Formula & Space group & Case & Theory & Remark & Result & measured \\
\hline
2H beta-CuCNS & - & Pd-on-Cu substitution, substituted fraction x = 1/8 & r2SCAN & - & a-axis lattice constant 3.791 angstrom; length of lattice vector c 10.99 angstrom; d$_{avg}$ (doped site to nearest atom) 2.087 angstrom; ΔV/V (per-atom volumes) 0.850 % & - \\
Ca$_{2}$FeN$_{2}$ & C2/m & S-on-N substitution (next to 2 Fe), substituted fraction x = 1/12 & MS0 & not the ground state; doubtful: the cells may be in different spin or electronic states, so their differences needn't come from the stated change & average DOS within approximately ±0.4 eV of the Fermi level 0.143 states/eV per atom; spin polarisation near the Fermi level 18.54 %; total spin moment per cell 16.93 μB; largest single-site spin moment (m$_{max}$) 2.460 μB & - \\
Ru2Pt2NiAl5 & P4/mmm & (110) surface, 8.6 Å film & PBEsol & - & E$_{vac}$ − E$_{F}$ 4.91 eV & - \\
Mo$_{6}$AgSe$_{8}$ Chevrel phase & - & neutral Se monovacancy (next to 1 Ag and 3 Mo), 30 atoms/cell & PBEsol & - & average DOS within approximately ±0.4 eV of the Fermi level 0.624 states/eV per atom & - \\
Cs$_{2}$TeO$_{2}$F$_{4}$ & C2/m & (010)-oriented surface, 12.5 Å thick film & HSE06 & - & E$_{surf}$ 0.19 J/m2 & - \\
Ca$_{3}$MgMo$_{4}$O$_{16}$ & C2 & - & DD-RSH-CAM & - & calculated energy band gap 5.27 eV & - \\
TiRuAgAl & I-4m2 & (100)-oriented surface, 5.6 Å thick film & HSE06 & - & average DOS within approximately ±0.2 eV of the Fermi level 0.421 states/eV per atom & - \\
V3SiC & Cmcm & N substituting for C, 1 in 6 & AM05 & - & average DOS within approximately ±0.4 eV of the Fermi level 0.643 states/eV per atom & - \\
ZrCo$_{4}$Au & F-43m & neutral Au monovacancy, 24 atoms per supercell, pure elements as reference & r2SCAN & - & formation energy E$_{f}$ 2.33 eV & - \\
Nb2BGe & P63/mmc & neutral Nb vacancy, 32-atom cell & r2SCAN & - & average nearest-neighbor outward relaxation at the defect site 0.015 angstrom; maximum atomic displacement in the host lattice 0.160 angstrom & - \\
HfMoGe & P31m & W-on-Hf substitution, substituted fraction x = 1/9 & OFR2 & - & average DOS within approximately ±0.4 eV of the Fermi level 0.806 states/eV per atom & - \\
SrSeO3 & P21/m & - & MACE-MPA-0 (machine-learned potential) & - & ΔH$_{f}$ -2.06 eV/atom & SrSeO3 (phase not stated): formation enthalpy -250.4 kcal/mol (298 K) \\
SrRhAs & P2$_{1}$3 & (001)-oriented surface, 9.7 Å thick film & r2SCAN & - & E$_{surf}$ 1.05 J/m2 & - \\
Hf$_{2}$MnPd$_{9}$ & P4/mmm & - & LDA & - & average DOS within approximately ±0.4 eV of the Fermi level 0.509 states/eV per atom; spin polarisation near the Fermi level 16.78 %; largest single-site spin moment (m$_{max}$) 3.828 μB & - \\
ThNI & - & 2D sheet & HISS+SOC & - & calculated largest E$_{g}$ near the Fermi energy 4.207 eV; calculated energy separation between the highest filled and lowest empty states 4.207 eV & - \\
Mg$_{3}$Hg$_{2}$Se$_{5}$ & I-4m2 & - & HSE06 & - & calculated energy band gap 1.41 eV & - \\
VCr$_{7}$ & I4/mmm & - & PET-OMat-S (machine-learned potential) & - & atomic volume 11.7 A^3/atom & - \\
Ti6InBi & Amm2 & - & PBEsol & - & average DOS within approximately ±0.4 eV of the Fermi level 1.285 states/eV per atom & - \\
Hf$_{3}$SnS$_{8}$ & R-3m & - & r2SCAN & doubtful & atomic volume 23.3 A^3/atom & - \\
K6CuSi2O8 & P-1 & - & HSE06 & - & a-axis lattice constant 6.238 angstrom; cell length b 6.708 angstrom; length of lattice vector c 7.543 angstrom & - \\
HfTaSSe$_{3}$ & Pm & 2D sheet, N = 2 layers & LDA & - & average DOS within approximately ±0.2 eV of the Fermi level 0.371 states/eV per atom & - \\
Mg$_{5}$Bi & P-62m & (10-10)-oriented surface, 14.4 Å thick film & AM05 & - & average DOS within approximately ±0.2 eV of the Fermi level 0.528 states/eV per atom & - \\
V$_{3}$MoO$_{6}$ & R3 & Cl-on-O substitution (site 2 of 2), substituted fraction x = 1/24 & r2SCAN & doubtful & average DOS within approximately ±0.4 eV of the Fermi level 0.388 states/eV per atom; spin polarisation near the Fermi level 79.84 %; total spin moment per cell 13 μB; largest single-site spin moment (m$_{max}$) 1.679 μB & - \\
Ca2LaIn9 & P4/mmm & Zn substituting for In (site 4 of 4), 1 in 18 & HSE06 & doubtful: it includes the strain energy of another functional's geometry & substitution energy E$_{sub}$ 0.43 eV & - \\
zinc-blende BeSe & F-43m & Ir substituting for Be, 1 in 27 & r2SCAN & - & a-axis lattice constant 5.186 angstrom; doped-site bond distance d$_{avg}$, averaged over the 4 nearest neighbours 2.430 angstrom; ΔV/V (per-atom volumes) 1.399 % & - \\
Hf$_{2}$S$_{2}$SeTe & Pm & 2D sheet, N = 2 layers & r2SCAN+D3(BJ) & doubtful & electron affinity χ 5.16 eV & - \\
ZnO & P3m1 & - & HLE16 & - & calculated largest E$_{g}$ near the Fermi energy 2.942 eV; calculated energy separation between the highest filled and lowest empty states 2.942 eV & ZnO (hexagonal): band gap 3.2 eV (300 K, direct) \\
MgCd$_{4}$O$_{5}$ & I4/mmm & (001)-oriented surface, 11.5 Å thick film & r2SCAN & - & E$_{surf}$ 0.70 J/m2 & - \\
Sc$_{3}$AlTe$_{6}$ & R-3 & - & SevenNet-l3i5 (machine-learned potential) & - & Hill shear modulus 19.21 GPa; Young's modulus E in the Hill approximation 49.12 GPa; elastic modulus C$_{11}$ 61.21 GPa; elastic modulus C$_{12}$ 23.34 GPa; elastic modulus C$_{13}$ 26.17 GPa; elastic modulus C$_{33}$ 58.78 GPa & - \\
Ta$_{4}$W$_{3}$Mo$_{4}$ & C2/m & - & PET-OMAD-S (machine-learned potential) & without LO-TO splitting & highest phonon wavenumber at q = 0 (without LO–TO splitting) 230 cm^-1 & - \\
Nb$_{5}$Pd$_{4}$As$_{4}$ & I4/m & (110)-oriented surface, 14.8 Å thick film & HSE06 & doubtful: it includes the strain energy of another functional's geometry & E$_{surf}$ 1.37 J/m2 & - \\
kesterite-type Cu$_{2}$ZnSnSe$_{4}$ & - & Co-on-Sn substitution, substituted fraction x = 1/5 & r2SCAN & - & a-axis lattice constant 5.658 angstrom; length of lattice vector c 11.33 angstrom; doped-site bond distance d$_{avg}$, averaged over the 4 nearest neighbours 2.385 angstrom; ΔV/V (per-atom volumes) -1.902 % & - \\